DFT results

DFT (PBE) predicts that Rh2GeSi (Pmn21) has an average DOS within approximately ±0.2 eV of the Fermi level of 0.396 states/eV per atom.
DFT (PBE) predicts that Zn₂HfO₄ (Fd3̄m, No. 227) (remark: doubtful: it includes the strain energy of another functional's geometry) has a formation enthalpy of -2.1 eV atom⁻¹.